With r2SCAN, we obtain for B2MgO6Pt [R-3] a formation energy from the elements of -2.1 eV per atom.
With HSE06, we obtain for Tl2TiO3 [P-1] a computed bandgap energy of 2.3 eV.
Calculations on BeSe2Zn [I-42d] with HSE06 yield a formation energy from the elements of -0.9 eV per atom.
Calculations on Cl3Zr [P63/mcm] with rVV10 yield a formation energy from the elements of -1.9 eV per atom. Experimentally, Cl3Zr (phase not stated) has a formation enthalpy of -1.85 eV/atom (298 K).
Calculations on GeKSb [P63mc] with r²SCAN+rVV10, averaged at 300 K yield an avg. mh* of 0.34 m_0.
With PBEsol, we obtain for CaN2Zr [R-3m] a PBEsol orientation-averaged coefficient of linear thermal expansion α at 300 K in the full quasiharmonic approximation of 9.8 ppm/K and a proportion of the expansion from γ > 0 modes offset by γ < 0 modes at 300 K in PBEsol of 0.0 %.
Calculations on AlLiO3Zn [C2/m] with HSE06 yield a computed bandgap energy of 5.5 eV.
With r2SCAN, we obtain for GeHRhSr [P4/nmm] a r2SCAN square-wire resistivity ρ (w = 8 nm, T = 300 K) of 47.9 μΩ-cm.
With PBEsol, we obtain for H2Pd2Pt [Pbam] a formation energy from the elements of -0.1 eV per atom.
Calculations on Ru2ZnTe [Fm-3m] with r2SCAN yield a total magnetic moment per atom of 0.0 μB/atom.
Calculations on NaLiSiS3 [Cc] with r2SCAN yield a total magnetic moment per atom of 0.0 μB/atom.
Calculations on CdI4Po2Sb2 [P3m1] with HSE06+D3 yield a computed minimum direct band gap of 0.91 eV, a calculated density of 6.82 g cm⁻³ and a formation energy with respect to competing phases of 14 meV/atom.
Calculations on LaN2Ru [P4/mmm] with linear response in PBEsol yield an electron-phonon coupling constant λ of 0.56.
With PBEsol, for the best-conducting or the mean polarisation, we obtain for BaSb4Te3 [P4/mmm] (wavelength: 633, thickness: 10) a lowest plasmon energy for the electric field along the most conductive direction or averaged over directions of 4.21 eV.
Calculations on Cl6LiRb2Sc [Fm-3m] with DD-r²SCANH with spin-orbit coupling yield a DD-r²SCANH Eg(min. direct) − Eg(fundamental) of 0.00 eV.
Calculations on LaYSe4 [P4mm] with r²SCAN, from the Fermi surface yield a mean plasma frequency of 5.19 eV.